Er-substituted polar orthorhombic ZrO2 with Er on 6.25% of cation sites and 1.56% of the O sites vacant to compensate it (single-domain (111) epitaxial film at 0% in-plane biaxial strain, single Zr30Er2O63 SQS, 1 ∥ long axis, 3 ∥ polarization defined relative to the fluorite phase) was studied in DFT-LDA (remark: not checked against measurements), where its elastic constant C11 equals 382 GPa, its elastic constant C22 equals 383 GPa, its elastic constant C33 equals 374 GPa, its elastic constant C23 equals 134 GPa, its elastic constant C13 equals 131 GPa and its elastic constant C12 equals 164 GPa.
Within r2SCAN meta-GGA, orthorhombic Pca2_1 HfO2:Al (6.25% of cation sites) with compensating vacancies on 1.56% and additional uncompensated vacancies on 1.56% of the O sites (zero stress, single Hf30Al2O62 SQS, single domain, axis 1 ∥ long axis, axis 3 ∥ P (fluorite reference)) (remark: not checked against measurements) is found to have an elastic constant C11 of 327 GPa, an elastic constant C22 of 391 GPa, an elastic constant C33 of 394 GPa, an elastic constant C23 of 129 GPa, an elastic constant C13 of 92 GPa and an elastic constant C12 of 126 GPa.
Ga-substituted polar orthorhombic Hf0.5Zr0.5O2 with Ga on 12.5% of cation sites and 3.12% of the O sites vacant to compensate it (single-domain (001) epitaxial film at 0% in-plane biaxial strain, single Hf14Zr14Ga4O62 SQS, 1 ∥ long axis, 3 ∥ polarization defined relative to the fluorite phase) was studied in DFT-LDA (remark: not checked against measurements), where its elastic constant C11 equals 337 GPa, its elastic constant C22 equals 369 GPa, its elastic constant C33 equals 373 GPa, its elastic constant C23 equals 131 GPa, its elastic constant C13 equals 112 GPa and its elastic constant C12 equals 139 GPa.
polar orthorhombic (Pca21) ZrO2 with Al on 6.25% of the cation sites and compensating vacancies on 1.56% of the O sites ((001) film at -1% biaxial strain, one quasi-random Zr30Al2O63 cell, single domain, axis 1 the long one and 3 along the polarization as counted from fluorite) was studied in r2SCAN meta-GGA (remark: not checked against measurements), where its elastic constant C11 equals 336 GPa, its elastic constant C22 equals 386 GPa, its elastic constant C33 equals 405 GPa, its elastic constant C23 equals 138 GPa, its elastic constant C13 equals 102 GPa and its elastic constant C12 equals 142 GPa.